Calculated properties

| Formula | Symmetry | Case | Method | Remark | Specific surface energy [J m⁻²] | experiment |
|---|---|---|---|---|---|---|
| beta-MnB(001) slab | - | film 4.1 angstroms in thickness | MACE-MPA-0 (machine-learned potential) | - | 2.95 | - |
| CsPbBr3(100) slab | I4/mcm | film 4.0 angstroms in thickness | DFT (LDA) | - | 0.27 | - |
| MoGeSi(110) slab | I4mm | film 7.0 angstroms in thickness | optB88-vdW | doubtful: it includes the strain energy of another functional's geometry | 1.94 | - |
| Al5P2As3 | I-4m2 | (100) surface, 4.0 Å film | DFT (LDA) | doubtful: it includes the strain energy of another functional's geometry | 0.80 | - |
| CuO(101) slab | P42/mmc | film 7.6 angstroms in thickness | DFT-PBEsol | - | 0.78 | - |
| Pb2SSe(11-20) slab | R-3m | film 6.4 angstroms in thickness | CHGNet 0.3.0 (machine-learned potential) | - | 0.21 | - |
| Sn2CGe(11-20) slab | R3m | film 7.8 angstroms in thickness | DFT-PBEsol | - | 0.64 | - |
| La2CdSnO6(001) slab | P21/c | film 9.0 angstroms in thickness | DFT-PBE | doubtful: it includes the strain energy of another functional's geometry | 0.87 | - |
| RuB2-type OsB2(100) slab | - | film 5.7 angstroms in thickness | DFT-PBE | doubtful: it includes the strain energy of another functional's geometry | 2.46 | - |
| In2CO | R3m | (11-20) surface, 7.4 Å film | MACE-MPA-0 (machine-learned potential) | - | 0.87 | - |
| K2PdAs2 | Cmcm | (100) surface, 13.2 Å film | DFT-r2SCAN | doubtful: it includes the strain energy of another functional's geometry | 0.35 | - |
| FeSbAs(100) slab | Pmn21 | film 4.6 angstroms in thickness | SevenNet-l3i5 (machine-learned potential) | - | 0.88 | - |
| rock-salt NbC | Fm-3m | (001) surface, 17.9 Å film | PET-OMat-S (machine-learned potential) | - | 1.09 | NbC (Fm-3m): mean surface energy 2.35 J/m² |
| Pt3Hg(111) slab | Pm-3m | film 9.2 angstroms in thickness | optB88-vdW | doubtful: it includes the strain energy of another functional's geometry | 1.20 | - |
| In5As4Sb(100) slab | I-4m2 | film 4.4 angstroms in thickness | PBE+D3 | doubtful: it includes the strain energy of another functional's geometry | 0.52 | - |
| ScNbSi4 | Amm2 | (010) surface, 3.6 Å film | DFT-PBE | - | 1.77 | - |
| CdZnTe2 | Cm | (010) surface, 4.4 Å film | DFT-r2SCAN | - | 0.23 | - |
| hcp Zn(0001) slab | - | film 7.0 angstroms in thickness | DFT-PBEsol | - | 0.54 | surface energy 0.4 J/m² (single crystal, (0001) face, 298 K, approximate value, cleavage) |
| Li5Al4 | P-3m1 | (11-20) surface, 6.7 Å film | DFT-PBE | - | 0.84 | - |
| Al4C2Si(11-20) slab | R-3m | film 5.3 angstroms in thickness | PET-OMAD-S (machine-learned potential) | - | 1.42 | - |
| InBi | F-43m | (110) surface, 7.1 Å film | PET-OMat-S (machine-learned potential) | - | 0.25 | - |
| L11 NiCu(11-20) slab | R-3m | film 7.4 angstroms in thickness | MACE-MPA-0 (machine-learned potential) | - | 2.08 | - |
| HfTiN2 | P-3m1 | (10-10) surface, 7.9 Å film | PET-OMat-S (machine-learned potential) | - | 1.54 | - |
| CsNaF2(11-20) slab | R-3m | film 9.5 angstroms in thickness | DFT-r2SCAN | doubtful: it includes the strain energy of another functional's geometry | 0.26 | - |